First-principles data

According to DFT (PBEsol), TiCr2NbO8 (C222) (on the lattice of TiV2NbO8) has an electronic DOS in a window of about ±0.4 eV centered on the Fermi energy of 0.313 states/eV per atom, a spin polarisation in the vicinity of the Fermi level of 98.87 % and a maximum site-projected spin moment of 2.364 μ_B.